{"formula": "gaseous GeF3Br", "case": "name: bromotrifluorogermane", "xc": "binary-encounter-Bethe (BEB) theory on G0W0 levels//ωB97X-D3(BJ)", "remark": "not checked against measurements", "total EI cross section (200 eV) [Å²]": 8.00, "total EI cross section (500 eV) [Å²]": 5.02, "total EI cross section (1000 eV) [Å²]": 3.13}